Formula, System, Functional, H–N separation for the bond created by the reaction [angstrom], Mayer bond order (MBO) of the H–N bond created during the reaction
the reactant complex of the gas-phase protolysis Mo((CH3)3CN)2(N(CH3)2)2 + HCOOH → Mo((CH3)3CN)2(N(CH3)2)(HCOO) + HN(CH3)2, singlet, ωB97X-D3(BJ), 1.64, 0.12
the product complex of the gas-phase protolysis Ta(N(CH3)2)5 + HI → Ta(N(CH3)2)4I + HN(CH3)2, singlet, ωB97X-D3(BJ), 1.02, 0.93